First-principles data

According to DFT-r2SCAN, interstitial N at the coincidence interface of NiAl(110) with Si-terminated 3C-SiC(111) (most stable site, one solute atom per 1.16 nm², matched at 10:14 surface cells, rotated by 10.9°, SiC strained by 1.4% and -0.6%) (remark: an idealized interface, with no sites tried inside the SiC) has a shortest N-Si distance from the solute of 1.71 Å, a shortest N-Al distance from the solute of 1.83 Å, a shortest N-Ni distance from the solute of 2.00 Å, a Bader charge of the N solute of -2.25 e and a Voronoi volume of the N solute of 9.2 Å³.
According to DFT-r2SCAN, interstitial N at the coincidence interface of Si-terminated CoSi2(111) with N-terminated WC-type TaN(0001) (most stable site, solute coverage 1 atom per 0.86 nm², 7:12 coincidence cell, 10.9° rotation, TaN strained -2.2% and -2.2%) (remark: an idealized interface, with no sites tried inside the TaN; a lower structure may exist; the clean interface may be only metastable) has a shortest N-Si distance from the solute of 1.79 Å, a shortest N-Co distance from the solute of 1.93 Å, a Bader charge of the N solute of -2.26 e and a Voronoi volume of the N solute of 9.6 Å³.
At the r²SCAN+rVV10 level, interstitial N at the coincidence interface of Si-terminated CoSi2(111) with two sheets of graphene (most stable site, one solute atom per 1.10 nm², matched at 3:7 surface cells, rotated by 10.9°, graphene strained by 0.1% and 0.1%) (remark: an idealized interface, with no sites tried inside the graphene) shows a shortest N-Si distance from the solute of 1.68 Å, a shortest N-Co distance from the solute of 1.88 Å, a Bader charge of the N solute of -2.00 e, a Hirshfeld magnetic moment of the N solute of 0.00 μB and a Voronoi volume of the N solute of 12.3 Å³.
At the r²SCAN+rVV10 level, interstitial N at the coincidence interface of C54 TiSi2(001) with two sheets of graphene (most stable site, one solute atom per 0.59 nm², matched at 1:4 surface cells, rotated by 0.1°, graphene strained by -2.8% and -3.4%, with a the shortest axis and c the longest) (remark: an idealized interface, with no sites tried inside the graphene) shows a shortest N-Si distance from the solute of 1.75 Å, a shortest N-Ti distance from the solute of 1.95 Å, a Bader charge of the N solute of -2.11 e, a Hirshfeld magnetic moment of the N solute of 0.00 μB and a Voronoi volume of the N solute of 11.9 Å³.
At the DFT-r2SCAN level, interstitial N at the coincidence interface of Si-terminated CoSi2(111) with β-Si3N4(0001) (most stable site, solute coverage 1 atom per 0.49 nm², 4:1 coincidence cell, 0° rotation, Si₃N₄ strained -1.2% and -1.2%) (remark: an idealized interface, with no sites tried inside the Si3N4) shows a shortest N-Si distance from the solute of 1.65 Å, a shortest N-Co distance from the solute of 1.92 Å, a Bader charge of the N solute of -2.12 e, a Hirshfeld magnetic moment of the N solute of 0.00 μB and a Voronoi volume of the N solute of 11.2 Å³.
According to DFT-r2SCAN, interstitial N at the coincidence interface of B20 CoSi(001) with N-terminated TiN(111) (most stable site, solute coverage 1 atom per 1.15 nm², 6:15 coincidence cell, 0° rotation, TiN strained 1.5% and -2.4%) (remark: an idealized interface, with no sites tried inside the TiN; may not be fully relaxed; the host has moments that may be an artifact; the interface was relaxed in a higher electronic state) has a shortest N-Si distance from the solute of 1.74 Å, a shortest N-Co distance from the solute of 1.91 Å, a Bader charge of the N solute of -2.02 e and a Voronoi volume of the N solute of 8.9 Å³.